Computed values

CuPt-ordered InGaSb2, (11-20) surface, 6.7-Å-thick slab | DFT (PBEsol) | mean distance to the nearest neighbour 2.693 Å | distance between the film's outermost nuclei 5.164 Å | shortest distance between two atoms 2.634 Å
RhCo [R-3m], (11-20) surface, 7.9-Å-thick slab | DFT (PBE) | mean distance to the nearest neighbour 2.483 Å | distance between the film's outermost nuclei 6.512 Å | shortest distance between two atoms 2.399 Å
TiNbO4 [Cmmm], (1 0 0) surface, 6.6-Å-thick slab | DFT-LDA | mean distance to the nearest neighbour 1.872 Å | distance between the film's outermost nuclei 6.166 Å | shortest distance between two atoms 1.797 Å
CuPt-ordered In2PAs, (11-20) surface, 4.2-Å-thick slab | DFT (PBEsol) | mean distance to the nearest neighbour 2.516 Å | distance between the film's outermost nuclei 2.803 Å | shortest distance between two atoms 2.483 Å
SrSnN2 [P4/nmm], (1 0 0) surface, 4.0-Å-thick slab | DFT (PBE) | mean distance to the nearest neighbour 2.152 Å | distance between the film's outermost nuclei 2.158 Å | shortest distance between two atoms 2.020 Å
LiFeP [P4/nmm], (100) surface, 9.1 Å film | DFT (PBEsol) (remark: doubtful) | mean distance to the nearest neighbour 2.303 Å | distance between the film's outermost nuclei 7.311 Å | shortest distance between two atoms 2.121 Å
iron (Fe) [Fm-3m], (0 0 1) surface, 18.7-Å-thick slab | DFT (PBEsol) (remark: doubtful) | mean distance to the nearest neighbour 2.365 Å | distance between the film's outermost nuclei 16.87 Å | shortest distance between two atoms 2.326 Å
ScAgGe [P-62m], (10-10) surface, 15.7 Å film | r2SCAN meta-GGA | mean distance to the nearest neighbour 2.689 Å | distance between the film's outermost nuclei 14.75 Å | shortest distance between two atoms 2.598 Å
Fe2CoNi3 [C2], (1 0 0) surface, 6.1-Å-thick slab | DFT (PBE) | mean distance to the nearest neighbour 2.449 Å | distance between the film's outermost nuclei 4.038 Å | shortest distance between two atoms 2.434 Å
AgGaO2 [P3m1], (11-20) surface, 8.0 Å film | DFT (PBE) (remark: doubtful: the cells may differ in a second way, such as a distortion that only some of them made, so their differences needn't come from the stated change) | mean distance to the nearest neighbour 1.949 Å | distance between the film's outermost nuclei 7.494 Å | shortest distance between two atoms 1.805 Å
Nb2CO2Se [P21], (1 0 0) surface, 16.3-Å-thick slab | DFT (PBEsol) | mean distance to the nearest neighbour 2.031 Å | distance between the film's outermost nuclei 18.53 Å | shortest distance between two atoms 1.879 Å
RuNiAl2 [P4/mmm], (1 1 0) surface, 10.5-Å-thick slab | DFT (PBEsol) | mean distance to the nearest neighbour 2.492 Å | distance between the film's outermost nuclei 8.450 Å | shortest distance between two atoms 2.421 Å